DFT results

When PbBi30TcSe40S8 (P1) is calculated with r2SCAN+rVV10, the average volume per atom is 29.6 A^3/atom.
When ordered CaTe0.25S0.75 (P21/m) is calculated with r2SCAN+rVV10, the average volume per atom is 24.9 A^3/atom.